Simulation summary

ZrTiInN in P$\bar{6}$m2 / PBE / bulk modulus 133 GPa
YSc2In2N5 in Immm / PET-OMAD-S (machine-learned potential) / bulk modulus 180 GPa
SnGeSi$_2$O$_8$ in P1 / rigid-ion Morse (force field) / bulk modulus 50 GPa
TiWGa$_6$ in C2/m / PET-MAD-S 1.6 (machine-learned potential) / bulk modulus 122 GPa
AgCuBr$_2$ in R3m / PET-OMat-S (machine-learned potential) / bulk modulus 34 GPa
Sn$_4$Ge$_8$Se$_3$STe$_8$ in P3m1 / PET-MAD-S 1.6 (machine-learned potential) / bulk modulus 28 GPa
ordered NiGe$_{0.5}$Si$_{0.5}$ in P2$_1$ / MACE-MPA-0 (machine-learned potential) / bulk modulus 156 GPa
PtNiGeSi in Pmc2$_1$ / PBE / bulk modulus 155 GPa
Cd$_2$Zn$_2$S$_3$Te in P3m1 / PBEsol / bulk modulus 58 GPa
Ta6CN2 in P-31m / PET-OMat-S (machine-learned potential) / bulk modulus 276 GPa
ordered Sn$_{0.375}$Si$_{0.125}$Ge$_{0.5}$ in P$\bar{4}$3m / GFN1-xTB (tight binding) / bulk modulus 69 GPa
GeCr$_2$SiTe$_6$ in R3 / MACE-MPA-0+D3(BJ) (machine-learned potential) / bulk modulus 29 GPa
Ta$_2$C (tantalum hemicarbide) in P$\bar{3}$1m / MACE-MPA-0 (machine-learned potential) / bulk modulus 296 GPa
HfNiSi in F-43m / PET-OMat-S (machine-learned potential) / bulk modulus 160 GPa
rock-salt NbC in Fm-3m / PET-MAD-S 1.6 (machine-learned potential) / bulk modulus 215 GPa [lab value: bulk modulus = 320 GPa (298 K, isothermal)]
BaSrHgBi$_2$ in Ima2 / MACE-MPA-0 (machine-learned potential) / bulk modulus 25 GPa
Dy2TaNbO8 in P2 / MACE-MPA-0 (machine-learned potential) / bulk modulus 148 GPa
Ga$_2$Al$_3$As$_3$Sb$_2$ in Cm / PET-OMAD-S (machine-learned potential) / bulk modulus 58 GPa
CsAuO in I4/mmm / r²SCAN+rVV10 / bulk modulus 30 GPa
RuIr3O8 in Cmmm / PBEsol / bulk modulus 298 GPa
GeSSe in P3m1 / MACE-MPA-0+D3(BJ) (machine-learned potential) / bulk modulus 44 GPa
Bi$_2$InSb$_3$Te$_9$ in Cm / PET-OMAD-S+D3(BJ) (machine-learned potential) / bulk modulus 46 GPa
CdAs$_2$ (cadmium diarsenide) in I4$_1$22 / r²SCAN / bulk modulus 44 GPa
ordered Zr$_{0.5}$Ti$_{0.5}$S$_2$ in P2$_1$2$_1$2 / GFN1-xTB (tight binding) / bulk modulus 76 GPa